When an O atom (bonded to 2 In and 1 Zn; 3.20 Å from the defect) at an O vacancy (charge 0; the missing O was bonded to 4 In; nearest metals In at 1.7 Å, In at 2.1 Å, In at 2.2 Å, In at 2.4 Å and Ga at 3.4 Å) in a-In–Ga–Zn–O with cation ratio In:Ga:Zn = 3:1:2 is calculated with HSE06 on r2SCAN geometries (remark: such values missed their lab check; a learned potential made the glass; includes a lasting rearrangement of the glass), the ¹⁷O quadrupolar coupling constant C_Q is 5.87 MHz. We ran r2SCAN on an O atom (bonded to 2 In and 1 Zn; 3.48 Å from the defect) at interstitial H (charge +1; as a hydroxyl; nearest metals Zn at 2.4 Å, In at 2.6 Å, In at 2.7 Å, Ga at 2.9 Å and In at 3.4 Å) in low-density a-InGaZnO4 model with ρ = 5.53 g·cm⁻³ (remark: such values missed their lab check; a learned potential made the glass; includes a lasting rearrangement of the glass) and found that its ¹⁷O quadrupolar coupling constant C_Q is 5.33 MHz and its asymmetry parameter of the nuclear quadrupole interaction is 0.32. When an O atom (bonded to 1 In, 1 Ga and 1 Zn; 3.31 Å from the defect) at an O vacancy (charge +2; the missing O was bonded to 1 In, 1 Ga and 2 Zn; nearest metals Zn at 2.3 Å, Zn at 2.3 Å, Ga at 2.9 Å, Ga at 3.2 Å and In at 3.7 Å) in a-In–Ga–Zn–O with cation ratio In:Ga:Zn = 4:2:3 is calculated with r2SCAN (remark: such values missed their lab check; a learned potential made the glass; includes a lasting rearrangement of the glass), the ¹⁷O quadrupolar coupling constant C_Q is 5.51 MHz and the asymmetry parameter of the nuclear quadrupole interaction is 0.35. We ran HSE06 on r2SCAN geometries on an O atom (bonded to 2 In and 1 Ga; to 3 In and 1 Ga without the defect; 3.64 Å from the defect) at interstitial H (charge -1; as a hydroxyl; nearest metals In at 2.3 Å, Zn at 2.4 Å, In at 2.5 Å, Zn at 2.5 Å and In at 2.7 Å) in a-In–Ga–Zn–O with cation ratio In:Ga:Zn = 4:1:1 (remark: such values missed their lab check; a learned potential made the glass; it may ionize in a larger cell; metals trap two of the electrons, and in HSE06 such forms are almost never as stable as charge +1) and found that its ¹⁷O quadrupolar coupling constant C_Q is 5.06 MHz. When an O atom (bonded to 2 In and 2 Zn; 2.85 Å from the defect) at interstitial H (charge +1; as a hydroxyl; nearest metals Zn at 2.2 Å, Zn at 2.3 Å, In at 2.4 Å, Zn at 2.8 Å and In at 2.9 Å) in amorphous In-Zn mixed oxide with a molar In-to-Zn ratio of 1:1 is calculated with r2SCAN (remark: such values missed their lab check; a learned potential made the glass; the sign means little, as η is near 1), the ¹⁷O quadrupolar coupling constant C_Q is -1.17 MHz and the asymmetry parameter of the nuclear quadrupole interaction is 0.96. When an O atom (bonded to 2 In and 1 Ga at 1.78 to 2.30 Å) in a-In–Ga–Zn–O with cation ratio In:Ga:Zn = 3:2:1 (non-defective cell, melt-quench realization 2) is calculated with LAK on r2SCAN geometries (remark: such values missed their lab check; a learned potential made the glass), the ¹⁷O quadrupolar coupling constant C_Q is 4.43 MHz. When an O atom (neighbours Ga at 1.95 Å (which has 3 O), Ga at 1.97 Å (5 O), Ga at 2.00 Å (4 O), Ga at 2.10 Å (5 O); 2.22 Å from the defect) at an O vacancy (charge 0; the missing O was bonded to 3 Ga; nearest metals Ga at 1.6 Å, Ga at 1.6 Å, Ga at 1.9 Å, Ga at 3.4 Å and Ga at 3.5 Å) in Ga2O3 in the amorphous phase is calculated with LAK on r2SCAN geometries (remark: such values missed their lab check; a learned potential made the glass), the ¹⁷O quadrupolar coupling constant C_Q is -3.27 MHz and the asymmetry parameter of the nuclear quadrupole interaction is 0.38. We ran LAK on r2SCAN geometries on an O atom (bonded to 1 In and 2 Ga; 3.08 Å from the defect) at an O vacancy (charge 0; the missing O was bonded to 1 In, 1 Ga and 2 Zn; nearest metals In at 1.5 Å, Ga at 1.8 Å, Zn at 1.8 Å, Zn at 2.8 Å and Ga at 3.7 Å) in a-In–Ga–Zn–O with cation ratio In:Ga:Zn = 2:1:1 (remark: such values missed their lab check; a learned potential made the glass) and found that its ¹⁷O quadrupolar coupling constant C_Q is 5.26 MHz. We ran LAK on r2SCAN geometries on an O atom (bonded to 3 In and 1 Zn; 3.14 Å from the defect) at interstitial H (charge -1; as H on metal; nearest metals In at 1.8 Å, In at 2.3 Å, In at 2.4 Å, Zn at 2.7 Å and In at 3.4 Å) in a-In–Ga–Zn–O with cation ratio In:Ga:Zn = 5:1:3 (remark: such values missed their lab check; a learned potential made the glass; usually not the lowest form at this charge; includes a lasting rearrangement of the glass) and found that its ¹⁷O quadrupolar coupling constant C_Q is 1.30 MHz. We ran r2SCAN on an O atom (bonded to 1 In, 1 Ga and 1 Zn; 3.83 Å from the defect) at interstitial H (charge +1; as a hydroxyl; nearest metals Zn at 2.4 Å, Zn at 2.5 Å, Ga at 2.6 Å, Zn at 2.7 Å and In at 2.7 Å) in a-In–Ga–Zn–O with cation ratio In:Ga:Zn = 1:3:2 (remark: such values missed their lab check; a learned potential made the glass) and found that its ¹⁷O quadrupolar coupling constant C_Q is 5.31 MHz and its asymmetry parameter of the nuclear quadrupole interaction is 0.22. When an O atom (bonded to 2 In and 2 Zn; 3.27 Å from the defect) at an O vacancy (charge +2; the missing O was bonded to 2 In, 1 Ga and 1 Zn; nearest metals Zn at 2.1 Å, In at 2.5 Å, In at 2.5 Å, Ga at 2.7 Å and In at 3.5 Å) in a-In–Ga–Zn–O with cation ratio In:Ga:Zn = 3:1:1 is calculated with HSE06 on r2SCAN geometries (remark: such values missed their lab check; a learned potential made the glass; includes a lasting rearrangement of the glass), the ¹⁷O quadrupolar coupling constant C_Q is 1.36 MHz. When an O atom (bonded to 2 In and 1 Ga; 3.69 Å from the defect) at an O vacancy (charge +2; the missing O was bonded to 1 In and 2 Ga; nearest metals Ga at 2.3 Å, Ga at 2.3 Å, Ga at 2.6 Å, Ga at 2.8 Å and In at 3.1 Å) in amorphous In-Ga mixed oxide with a molar In-to-Ga ratio of 1:1 is calculated with LAK on r2SCAN geometries (remark: such values missed their lab check; a learned potential made the glass), the ¹⁷O quadrupolar coupling constant C_Q is 4.03 MHz.